compound  space group  case  method  remark  result
ordered Ge0.9Si0.1  I-4m2  +1.5% shear deformation between [100] and [001]  PET-OMAD-S (machine-learned potential)  -  strain energy per atom 0.856 meV/atom; σ_shear 0.792 GPa
fluorite magnesium difluoride  -  -3% axial strain in the [110] direction  rSCAN  -  strain energy per atom 1.545 meV/atom; uniaxial tensile stress (negative in compression) -1.628 GPa
ordered W0.5Mo0.5O3  P4/nmm  -1.5% (001) biaxial strain  PET-OMat-S (machine-learned potential)  -  strain energy per atom 8.227 meV/atom; direction-averaged in-plane stress σ_ip (positive for tension) -6.029 GPa
hexagonal La2O2S  P-3m1  -0.75% biaxial strain in the (0001) plane  PBE  -  strain energy per atom 1.381 meV/atom; direction-averaged in-plane stress σ_ip (positive for tension) -1.367 GPa
Ge3Sb2Se3Te3  C2/m  +2.4% biaxial strain in the (001) plane  MACE-MPA-0 (machine-learned potential)  -  strain energy per atom 8.248 meV/atom; direction-averaged in-plane stress σ_ip (positive for tension) 1.918 GPa
La2GeBr2  -  sheet, +0.8% biaxial strain in its plane  PET-MAD-S 1.6 (machine-learned potential)  -  strain energy per atom 0.935 meV/atom; mean in-plane stress (σ_xx + σ_yy)/2 (negative in compression) 0.550 N/m
wurtzite zinc monosulfide  P63mc  -0.5% axial strain in the [0001] direction  PBE  -  strain energy per atom 0.221 meV/atom; uniaxial tensile stress (negative in compression) -0.584 GPa
orthorhombic potassium metaniobate  -  +0.75% shear deformation between [100] and [010]  PBE  -  strain energy per atom 0.197 meV/atom; σ_shear 0.625 GPa
413 MAX phase Ti4AlN3  -  -1% (0001) biaxial strain  WC  -  strain energy per atom 3.098 meV/atom; direction-averaged in-plane stress σ_ip (positive for tension) -4.849 GPa
ordered In0.125Al0.875N  Cm  -0.8% axial strain in the [100] direction  PBEsol  -  strain energy per atom 0.656 meV/atom; uniaxial tensile stress (negative in compression) -2.271 GPa
MoSSe  P-6m2  -2.4% (0001) biaxial strain  MACE-MPA-0+D3(BJ) (machine-learned potential)  -  strain energy per atom 20.56 meV/atom; direction-averaged in-plane stress σ_ip (positive for tension) -7.565 GPa
tetragonal PbTiO3  P4mm  -0.5% uniaxial strain along [001]  PET-MAD-S 1.6 (machine-learned potential)  -  strain energy per atom 0.007 meV/atom; uniaxial tensile stress (negative in compression) -0.058 GPa
C15 NbCo2  Fd-3m  -2.25% biaxial strain in the (110) plane  PET-MAD-S 1.6 (machine-learned potential)  -  strain energy per atom 16.16 meV/atom; direction-averaged in-plane stress σ_ip (positive for tension) -9.660 GPa
delafossite silver indium oxide  -  -2.4% (10-10) biaxial strain  PBEsol  -  strain energy per atom 14.23 meV/atom; direction-averaged in-plane stress σ_ip (positive for tension) -6.667 GPa
ordered Ta0.5Nb0.5Ru  P4/mmm  -1.5% (100) biaxial strain  PET-OMat-S (machine-learned potential)  -  strain energy per atom 8.152 meV/atom; direction-averaged in-plane stress σ_ip (positive for tension) -5.309 GPa
Mo3Se5S  -  sheet, +1.5% biaxial strain in its plane  CHGNet 0.3.0+D3(BJ) (machine-learned potential)  -  strain energy per atom 6.107 meV/atom; mean in-plane stress (σ_xx + σ_yy)/2 (negative in compression) 2.182 N/m
LiLaBi2O7  I-4m2  +5.4% shear deformation between [100] and [001]  PET-MAD-S 1.6 (machine-learned potential)  -  strain energy per atom 3.595 meV/atom; σ_shear 1.401 GPa
InScN2  P-4m2  +1% biaxial strain in the (001) plane  SevenNet-l3i5+D3(BJ) (machine-learned potential)  -  strain energy per atom 1.086 meV/atom; direction-averaged in-plane stress σ_ip (positive for tension) 1.158 GPa
Ni3Cd3Te4  Pm  under biaxial strain of -2.4% in the (010) plane, other dimensions fixed  PET-OMat-S (machine-learned potential)  -  strain energy per atom 6.662 meV/atom; direction-averaged in-plane stress σ_ip (positive for tension) -2.014 GPa
Bi2AlFeO6  R3  -3% axial strain in the [0001] direction  MACE-MPA-0 (machine-learned potential)  not the ground state  strain energy per atom 5.387 meV/atom; uniaxial tensile stress (negative in compression) -4.633 GPa
Na6MnCl8  Fm-3m  +1.5% uniaxial strain along [110]  MACE-MPA-0 (machine-learned potential)  -  strain energy per atom 0.467 meV/atom; uniaxial tensile stress (negative in compression) 0.407 GPa
half-Heusler ZrCoBi  -  -0.5% axial strain in the [001] direction  PBE  -  strain energy per atom 0.335 meV/atom; uniaxial tensile stress (negative in compression) -1.064 GPa
ψ-Au3In2  -  under biaxial strain of +2% in the (0001) plane, other dimensions fixed  MACE-MPA-0 (machine-learned potential)  -  strain energy per atom 8.248 meV/atom; direction-averaged in-plane stress σ_ip (positive for tension) 2.811 GPa
Pt6GeSi2  P-62m  -2% (0001) biaxial strain  PET-OMat-S (machine-learned potential)  -  strain energy per atom 5.959 meV/atom; direction-averaged in-plane stress σ_ip (positive for tension) -2.951 GPa
ZrTiNbN3  P3m1  +3.6% shear strain between [11-20] and [0001]  PET-OMat-S (machine-learned potential)  -  strain energy per atom 7.505 meV/atom; σ_shear 6.105 GPa
PbFCl-type BaFCl  -  +2.4% (001) biaxial strain  PET-OMat-S (machine-learned potential)  -  strain energy per atom 4.405 meV/atom; direction-averaged in-plane stress σ_ip (positive for tension) 1.147 GPa
Hf8N5  P-4m2  +1.2% axial strain in the [001] direction  PBEsol  doubtful  strain energy per atom 1.826 meV/atom
ordered Hf0.25Zr0.75O2  P-4m2  -1.5% (001) biaxial strain  PBE  -  strain energy per atom 9.230 meV/atom; direction-averaged in-plane stress σ_ip (positive for tension) -8.407 GPa
ordered In0.25Sc0.5Al0.25N  P-4m2  -0.75% (001) biaxial strain  LDA  -  strain energy per atom 0.555 meV/atom; direction-averaged in-plane stress σ_ip (positive for tension) -0.916 GPa
HfW3C2  P63/mmc  +1% (0001) biaxial strain  PET-OMAD-S (machine-learned potential)  -  strain energy per atom 2.368 meV/atom; direction-averaged in-plane stress σ_ip (positive for tension) 2.902 GPa
carbon  Fmmm  +3% shear deformation between [010] and [001]  LDA  -  strain energy per atom -0.103 meV/atom; σ_shear -0.136 GPa
Au2Ag7Sn3  Amm2  +3.6% shear deformation between [010] and [100]  r2SCAN  -  strain energy per atom -0.488 meV/atom; σ_shear -0.284 GPa